Calculated properties

Formula, Case, Functional, Remark, Result
reaction Al(C₂H₅)₂* + Ti(CH₃)Cl₃* → Al(C₂H₅)₂Cl* + Ti(CH₃)Cl₂* on the Al-terminated Al₃Ti(110) surface, -, rev-vdW-DF2, this method missed its lab check; further bonds break past the saddle, E_a relative to separately adsorbed reactants 0.54 eV
Al₅Y₃O₁₂ garnet, Ni atom occupying an Y lattice site, DFT-HSE06, this charge state isn't settled, "shortest Ni–O bond length, q = +4 1.84 angstrom; Δr(Ni) from the lattice site, q = +4 0.65 angstrom"
hydrogen-terminated silicon (111) surface (one H per topmost atom) after uptake of 0.9 HF per square nanometer, "recoil ejection of H from the surface, individual trajectory of hydrogen recoiling perpendicularly outward from 0.69 Å below the slab's highest atom, initial kinetic energy 3.647 eV, 1 H–Si bond to the surface, 0 K, 1.15 nm² cell", r²SCAN molecular dynamics, -, out-of-plane kinetic energy of the hydrogen atom at 2.15 fs 2.58 eV; out-of-plane kinetic energy of the hydrogen atom at 4.97 fs 1.17 eV; out-of-plane kinetic energy of the hydrogen atom at 9.24 fs 0.50 eV; out-of-plane kinetic energy of the hydrogen atom at 15.44 fs 0.24 eV; out-of-plane kinetic energy of the hydrogen atom at 23.7 fs 0.15 eV; out-of-plane kinetic energy of the hydrogen atom at 34.2 fs 0.11 eV
clean Ir(111), "ordered monolayer of the carboxylic acid C8H8O2 (R-COOH → RCOO* + ½ H2, R = benzyl), Γ = 5.24 molecules nm⁻², 2/cell", rev-vdW-DF2, this kind of calculation missed its lab check, "monolayer thickness d between the uppermost atoms of the uncoated substrate and of the molecules, neglecting H 7.6 angstrom"
bare Mo(110), "band of the rock of CH3 bonded to three Mo (the higher in wavenumber of 2 such; one mode per cell) at the reacting site after the step InMe3 → InMe2* + Me*, 1.1 nm² cell", rev-vdW-DF2, not checked against measurements; the product may have lower forms, "integrated IR absorption intensity per cell, polarised along the surface normal 0.0 km/mol"
reaction AlH2(EtCp)* → AlH(EtCp)* + H* on Al-terminated Ni2Al3(10-11), -, harmonic transition-state theory on optB88-vdW//rev-vdW-DF2, "the same calculation in rev-vdW-DF2 missed its lab check on barriers; an adsorbate's ring lies on the surface, and has nearly left its metal", log10 of the forward rate constant in s⁻¹ at 200 °C 11.0; log10 of the forward rate constant in s⁻¹ at 300 °C 11.8; log10 of the forward rate constant in s⁻¹ at 400 °C 12.4
amorphous In-Ga oxide (In:Ga = 2:1), "O atom (bonded to 3 In and 1 Ga; to 2 In and 1 Ga without the defect; 3.56 Å from the defect) at interstitial H (charge -1; as a hydroxyl; nearest metals Ga at 2.5 Å, In at 2.7 Å, In at 2.8 Å, In at 3.0 Å and In at 3.1 Å)", DFT-r2SCAN, "such values missed their lab check; a learned potential made the glass; it may ionize in a larger cell; metals trap two of the electrons, and in HSE06 such forms are almost never as stable as charge +1; includes a lasting rearrangement of the glass", C_Q(¹⁷O) 3.05 MHz; quadrupolar asymmetry 0.72
"amorphous multicomponent oxide with In, Ga and Zn cations in a mole ratio of 10:1:1", "O atom (bonded to 4 In; 2.47 Å from the defect) at interstitial H (charge +1; as a hydroxyl; nearest metals In at 2.5 Å, In at 2.6 Å, In at 2.6 Å, In at 2.8 Å and In at 3.1 Å)", DFT-r2SCAN, "not checked against measurements; a learned potential made the glass; includes a lasting rearrangement of the glass; without the cell's charged background, about 0.2 eV higher per unit of positive charge; with the core hole its sign may differ", "initial-state contribution to the O 1s binding energy shift from the average over O atoms in the defect-free film -0.21 eV; O 1s binding energy shift in the initial-state approximation, relative to the same atom without the defect -0.19 eV"
tetragonal TiBaO₃, "As atom occupying an O lattice site, substitutional site 1b, coordination number 2 with Ti ligands, mean bond length at the site 2.05 Å", r²SCAN with HSE06 band edges, the perfect host is probably unstable at 0 K; an unsure finite-size correction; the host's gap is unsure; this method missed its lab check, (7+/5+) transition level above the valence band 0.95 eV; (7+/5+) transition level below the conduction band 2.36 eV
interstitial Ti in amorphous Mo₂C, "initially placed in the largest voids and relaxed, averaged over sites", RPBE on r²SCAN geometries, the same calculation in r2SCAN missed its lab check; a learned potential made the glass; single hops understate the barrier to diffusion, activation energy of the lowest-barrier elementary jump 1.85 eV; E_sol at the TS of the minimum-barrier hop (vs. bulk Ti) 1.86 eV
gas-phase oxidative addition CuCp + HI → CuHCpI, -, ωB97X-D3(BJ), -, q_Hirshfeld(Cu) in the first reactant 0.42 e; length of the reacting I–H bond in the second reactant 1.61 angstrom; BO_Mayer(I–H) of the reacting bond in reactant 2 0.99; I Hirshfeld charge (reactant 2) -0.06 e
orthorhombic Hf₀.₅Zr₀.₅O₂ sandwiched between two TiN(111) electrodes with 5.6 extra O/nm², "H on O's site (1.9 Å into the orthorhombic Hf0.5Zr0.5O2 from the electrode's outer plane that the polarization points towards; nearest its centre are H at 0.0 Å, Hf at 2.0 Å and Ti at 2.0 Å) in a stack", PBEsol on r²SCAN geometries, atoms' shifts narrowly missed their lab check; one small model of the interface; the oxide has a head-to-head domain wall, "change in O 1s binding energy on introducing the defect (initial-state model, single atom, lower in value of 2 kinds of site 2.7 Å from the defect centre) -0.17 eV; initial-state contribution to the defect-induced O 1s binding-energy shift ΔE_B of an individual atom 2.7 Å from the defect center (algebraically higher of 2 distinct shifts at that distance) -0.03 eV; initial-state contribution to the defect-induced Ti 2p binding-energy shift of an atom 2.8 Å from the defect's center -0.24 eV; initial-state contribution to the defect-induced O 1s binding-energy shift of an atom 2.8 Å from the defect's center -0.09 eV; initial-state contribution to the defect-induced N 1s binding-energy shift of an atom 3.1 Å from the defect's center -0.02 eV; initial-state contribution to the defect-induced Hf 4f binding-energy shift of an atom 3.2 Å from the defect's center -0.09 eV"